{"formula": "CdSn intermetallic", "sg": "Pm-3m, no. 221", "case": "in the InSn lattice", "xc": "HSE03", "calculated band gap [eV]": 0.00}